{"formula": "Mn17Fe12", "sg": "I-43m", "xc": "r²SCAN+DMFT at 600 K with a fixed double counting", "resistivity change with the assumed scattering rate scaled by 0.1 [%]": 2, "DMFT power factor in the paramagnetic state at 600 K [μW/(cm K²)]": 0.2, "κe(600 K) from paramagnetic DMFT [W/(m K)]": 11.2}
{"formula": "VB₃", "sg": "C2/m", "case": "(111)-oriented surface", "xc": "r2SCAN meta-GGA", "surface energy γ [J m-2]": 2.59}
{"formula": "Sc₅Sb₄S", "sg": "I4/mmm", "xc": "r²SCAN+rVV10", "second-highest principal plasma energy divided by the highest": 1, "solar-weighted absorptance of a planar surface [%]": 57, "light transmittance τv of a layer of thickness 200 nm under daylight illumination [%]": 0.00, "localised surface plasmon Q factor (−ε1/ε2) for 555 nm light": 0.00, "reflectance R at λ = 555 nm [%]": 43, "polarised reflectance contrast ΔR at 555 nm [points]": 0}
{"formula": "In3Se4", "sg": "I-42m", "case": "(213) surface", "xc": "r²SCAN+rVV10", "surface energy γ [J m-2]": 0.27}
{"formula": "Ru2Ge3", "sg": "Pbcn", "xc": "r2SCAN meta-GGA", "r2SCAN Boltzmann-transport lattice thermal conductivity κl along the best-conducting direction at 300 K [W/(m K)]": 3.20}
{"formula": "CaZnSn₂As₄", "sg": "I4̄", "case": "(112)-oriented surface", "xc": "r²SCAN+rVV10", "surface energy γ [J m-2]": 0.61}
{"formula": "Cu₂HgGeTeS₃", "sg": "Cm", "case": "(112̄)-oriented surface", "xc": "r2SCAN meta-GGA", "surface energy γ [J m-2]": 0.39}
{"formula": "vanadium dioxide(B)", "xc": "r2SCAN meta-GGA", "phonon MFP at 50% of cumulative κL at 300 K from the Boltzmann transport equation with r2SCAN [nm]": 38.4, "four-phonon scattering rate of heat-carrying phonons normalized to their total rate at 300 K (Boltzmann equation, r2SCAN functional) [%]": 7.8, "r2SCAN gain in phonon thermal conductivity at 300 K with all elements monoisotopic [%]": 0.04}